Calculated properties

Within r²SCAN on r²SCAN+rVV10 geometries, a C atom (bonded to 3 H and C; 2.1 Å above the adsorbate-free surface's top heavy atom; one of 2 alike) of intact adsorbed AlEt3 on bare monoclinic HfO2(001) (coverage 0.95 per nm²) (remark: the surface is metastable, as it has a lower form; at best metastable, as a reacted form is lower) is found to have a Bader charge of C (ground state) of 0.04 e, a Bader charge of C (with the core hole, counting its charge) of -1.08 e, an adsorbate's gain of Bader electrons with the core hole (which overstates the charge transfer) of 0.12 and a range of the initial-state C 1s shifts over the like atoms (highest less lowest) of 0.16 eV.